DFT results

We ran DD-r²SCAN on Ta replacing Hf (Ta_Hf) in o-HfO₂ (space group Pca2₁) (net spin 2 μB at charge -1 and 1 μB at charge -2) (remark: one charge is never the lowest (negative U)) and found that its (2-/-) thermodynamic transition level above the valence band edge is 5.97 eV and its (2-/-) thermodynamic transition level below the conduction band edge is 0.90 eV.
We ran G0W0@r²SCAN + r²SCAN relaxation energies on N at an interstitial site (Nᵢ) in paratellurite (TeO₂) (remark: a lower state may be missing; the host's gap may be too narrow; not converged with the cell's size; not checked against measurements) and found that its (0/3+) thermodynamic transition level above the valence band edge is 1.85 eV.
When a complex of Ge replacing Ga and a Ga monovacancy (Ge_Ga–V_Ga) in GaN (in its lowest form at each charge) is calculated with r2SCAN meta-GGA (remark: not checked against measurements), the (2-/-) thermodynamic transition level above the valence band edge is 1.42 eV, the pressure coefficient of the (-1/-2) transition level relative to the valence band maximum is 5 meV/GPa and the pressure dependence of the (-1/-2) level depth below E_C, d(E_C − E_T)/dP is 31 meV/GPa.
When an excess Rh atom dissolved in fluorosilicate glass (SiOF) at 7% F (mean over cells' lowest sites) is calculated with PBEsol on r²SCAN geometries (remark: not checked against measurements; the glass is a bond-switching model; inside a band), the (2+/3+) thermodynamic transition level above the valence band edge is -1.42 eV.
We ran HSE06 hybrid DFT on the in-layer H interstitial defect in free-standing ML 1T-ZrS₂ (remark: the same atoms are lower as another defect; such values missed their lab check) and found that its (-/+) thermodynamic transition level above the valence band edge is 1.35 eV, its (-/+) thermodynamic transition level below the conduction band edge is 0.71 eV and its defect level ε(+1/-1) with respect to the vacuum level is -5.76 eV.
We ran r²SCAN+rVV10 + SOC on N on S's site in free-standing monolayer MoS2 (2H) under 4% biaxial tension (remark: such values missed their lab check) and found that its (0/+) thermodynamic transition level above the valence band edge is -0.16 eV, its donor ionization energy (0/+) is 1.03 eV, its defect level ε(+1/0) with respect to the vacuum level is -6.05 eV, its acceptor ionization energy (-/0) is 0.67 eV, its (-/0) thermodynamic transition level below the conduction band edge is 0.20 eV and its defect level ε(0/-1) with respect to the vacuum level is -5.23 eV.
We ran DD-r²SCAN on a complex of H at an interstitial site and H at an interstitial site (Hᵢ–Hᵢ) in A-type La₂O₃ (in its lowest form at each charge) (remark: the pair may not be bound; not checked against measurements) and found that its (2-/0) thermodynamic transition level above the valence band edge is 4.11 eV, its pressure coefficient of the (0/-2) transition level relative to the valence band maximum is 13 meV/GPa and its pressure dependence of the (0/-2) level depth below E_C, d(E_C − E_T)/dP is -10 meV/GPa.
When Re on Si's site in 4H-SiC (space group P63mc) (on the hexagonal site of Si, net spin 1 μB at charge 0 and 0 μB at charge -1) is calculated with DD-r²SCAN, the acceptor ionization energy (-/0) is 2.82 eV and the (-/0) thermodynamic transition level below the conduction band edge is 0.68 eV.
We ran HSE06 hybrid DFT on H replacing O (H_O) in cubic Dy₂O₃ (remark: the host's gap may be too narrow; this method missed its lab check; 4f levels left out) and found that its (-/+) thermodynamic transition level above the valence band edge is 4.83 eV and its (-/+) thermodynamic transition level below the conduction band edge is 0.65 eV.
When F on O's site next to interstitial F in bixbyite In2O3 (space group Ia-3) (in its lowest form at each charge) is calculated with HSEsol (remark: not checked against measurements), the (0/+) thermodynamic transition level above the valence band edge is 0.26 eV, the pressure coefficient of the (+1/0) transition level relative to the valence band maximum is -10 meV/GPa and the pressure dependence of the (+1/0) level depth below E_C, d(E_C − E_T)/dP is 45 meV/GPa.
We ran r2SCAN meta-GGA on Cu on Zr's site in monoclinic ZrO2 (space group P21/c) (in its lowest form at each charge) (remark: the spin is unsure; not checked against measurements) and found that its (2-/-) thermodynamic transition level above the valence band edge is 1.23 eV, its pressure coefficient of the (-1/-2) transition level relative to the valence band maximum is 24 meV/GPa and its pressure dependence of the (-1/-2) level depth below E_C, d(E_C − E_T)/dP is -23 meV/GPa.
When substitutional Mn (Mn_Ge) in Ge (in its lowest form at each charge) is calculated with DD-r²SCAN, the (2-/-) thermodynamic transition level above the valence band edge is 0.39 eV, the pressure coefficient of the (-1/-2) transition level relative to the valence band maximum is 19 meV/GPa and the pressure dependence of the (-1/-2) level depth below E_C, d(E_C − E_T)/dP is 29 meV/GPa. Experiment gives Ge (Fd-3m) a defect level above the valence band of 0.16 eV (for Mn, double acceptor, first ionization).
When Mo replacing Al (Mo_Al) in AlSb is calculated with DD-RSH-CAM (remark: spin-orbit coupling matters here, and is left out; less sure for a partly filled d or f shell; a charge may not be stable), the (2-/-) thermodynamic transition level above the valence band edge is 1.64 eV and the (2-/-) thermodynamic transition level below the conduction band edge is 0.15 eV.
We ran HISS on P replacing O (P_O) in InGaZnO₄ (space group P2/m) (with its cations ordered, on the O site with 2 Ga + 2 Zn neighbours at a mean 2.03 Å, net spin 1 μB at charge +2 and 0 μB at charge +1) (remark: one charge is never the lowest (negative U); this method missed its lab check) and found that its (+/2+) thermodynamic transition level above the valence band edge is 1.77 eV and its (+/2+) thermodynamic transition level below the conduction band edge is 2.27 eV.
We ran r²SCAN with HSE06 band edges on P replacing O (P_O) in ordered Hf₀.₅Zr₀.₅O₂ (space group Cmmm) (on the 4g site with 1 Hf + 2 Zr neighbours at a mean 2.10 Å) (remark: the host's gap may be too narrow; this method missed its lab check) and found that its (-/3+) thermodynamic transition level above the valence band edge is 3.13 eV and its (-/3+) thermodynamic transition level below the conduction band edge is 2.16 eV.
When Ge substituting for W in free-standing monolayer 2H-WSe₂ is calculated with rev-vdW-DF2 (remark: such values missed their lab check), the (2-/-) thermodynamic transition level above the valence band edge is 1.66 eV, the (2-/-) thermodynamic transition level below the conduction band edge is -0.06 eV and the defect level ε(-1/-2) with respect to the vacuum level is -3.65 eV.
We ran r2SCAN meta-GGA on a native P interstitial (Pᵢ) in GaP (in its lowest form at each charge) (remark: not checked against measurements) and found that its acceptor ionization energy (-/0) is 0.96 eV, its pressure coefficient of the (0/-1) transition level relative to the valence band maximum is 3 meV/GPa and its pressure dependence of the (0/-1) level depth below E_C, d(E_C − E_T)/dP is -22 meV/GPa.
When Y replacing Si (Y_Si) in ZrSiO₄ (space group I4₁/amd) is calculated with r²SCAN with HSE06 band edges + a polaron self-interaction correction (remark: less sure for a partly filled d or f shell; the host's gap may be too narrow; the carriers probably lie mostly on the host's atoms; this method missed its lab check), the acceptor ionization energy (-/0) is 1.94 eV and the (-/0) thermodynamic transition level below the conduction band edge is 4.51 eV.
We ran r²SCAN with HSE06 band edges on substitutional Te (Te_C) in C (space group Fd3̄m) (remark: an unsure finite-size correction; the host's gap may be too narrow) and found that its (+/2+) thermodynamic transition level above the valence band edge is 3.11 eV and its (+/2+) thermodynamic transition level below the conduction band edge is 2.19 eV.
We ran r²SCAN with HSE06 band edges on Pt replacing Ge (Pt_Ge) in zincblende Ge₀.₅Si₀.₅ (remark: spin-orbit coupling matters here, and is left out; less sure for a partly filled d or f shell) and found that its (0/+) thermodynamic transition level above the valence band edge is 0.21 eV, its donor ionization energy (0/+) is 0.88 eV, its acceptor ionization energy (-/0) is 0.69 eV and its (-/0) thermodynamic transition level below the conduction band edge is 0.40 eV.
When OH at the S site of a free-standing CdI2-type (1T) SnS₂ monolayer is calculated with HSE06 hybrid DFT (remark: depends on the cell's size; such values missed their lab check), the acceptor ionization energy (-/0) is 2.56 eV, the (-/0) thermodynamic transition level below the conduction band edge is -0.03 eV and the defect level ε(0/-1) with respect to the vacuum level is -4.89 eV.
When Si at an interstitial site (Siᵢ) in wurtzite CdS (space group P6₃mc) is calculated with r²SCAN+rVV10 with HSE06 band edges (remark: a lower state may be missing; the guest may have taken a host atom's site; an unsure finite-size correction), the (2+/4+) thermodynamic transition level above the valence band edge is 0.88 eV and the (2+/4+) thermodynamic transition level below the conduction band edge is 1.35 eV.
We ran dielectric-dependent range-separated hybrid r²SCAN on V_Pt in free-standing monolayer 1T-PtSe₂ (remark: depends on the cell's size; such values missed their lab check) and found that its (0/+) thermodynamic transition level above the valence band edge is 0.65 eV, its donor ionization energy (0/+) is 1.82 eV and its defect level ε(+1/0) with respect to the vacuum level is -5.79 eV.
When Sb on S's site in free-standing monolayer 2H-WS2 is calculated with r²SCAN+rVV10 + SOC (remark: such values missed their lab check), the (0/+) thermodynamic transition level above the valence band edge is -0.31 eV, the donor ionization energy (0/+) is 2.02 eV, the defect level ε(+1/0) with respect to the vacuum level is -6.03 eV, the acceptor ionization energy (-/0) is 0.58 eV, the (-/0) thermodynamic transition level below the conduction band edge is 1.13 eV and the defect level ε(0/-1) with respect to the vacuum level is -5.14 eV.